Crystal	Case	Functional	Remark	Result
the reaction HCl* → Cl* + H* on Al-terminated θ-CuAl2(001) precovered with 9.6 Cl per nm²	1.46 nm² cell	optB88-vdW//rev-vdW-DF2	not checked against measurements; the surface itself rearranges; an adsorbed state may be short-lived; the layer has a lower arrangement that the search missed; may include a further rebuilding of the surface	ΔE of reaction with adsorbates at infinite separation -1.15 eV
surface reaction CH₃(ads) + O(ads) → CH₂(ads) + OH(ads) on Mo(321)	-	RPBE//rev-vdW-DF2	not checked against measurements	ΔE of reaction with adsorbates at infinite separation 0.71 eV
the reaction cyclo[CH(O)CHCHCHCHCH]* + O* → cyclo[CCHCH(O)CHCHCH]* + OH* on Rh(211)	-	rev-vdW-DF2	not checked against measurements	ΔE of reaction with adsorbates at infinite separation 0.22 eV
amorphous Ta₂O₅ with 4.7 OH per 100 Å² of surface	reaction [C4H9O3P]H* + MoCl5 → [C4H9O3P]MoCl4* + HCl at a full inhibitor layer of butylphosphonic acid (bound by BuPO3H2 + OH* → PC4H10O3* + H2O; 4.7 per nm²), less one molecule per cell,, slab cell with a surface area of 1.27 nm²	HSE06-D3(BJ)//r²SCAN+rVV10	not checked against measurements; a chelated product may be lower; one patch of a glass that a learned potential made; the reference layer relaxed to a lower form; the separated products may be too high; the slab has a lower form	reaction energy including product desorption, relative to the separated reactants -0.36 eV